Calculated properties

Task: estimate the HSE result for a defect pair of silicon replacing hafnium and tin replacing hafnium in monoclinic HfO₂ (space group P2₁/c, no. 14) (charge +1, spin 1/2, about C1 symmetry, nucleus: Hf with 7 O at 2.02 to 2.31 Å, 2.14 Å from the atom with the most spin) (remark: the isotropic part lacks core polarization).
Answer: ¹⁷⁷Hf isotropic hyperfine parameter a_iso -14.1 MHz and ¹⁷⁷Hf dipolar HFC A_dip (A∥ = A_iso + 2A_dip) -0.33 MHz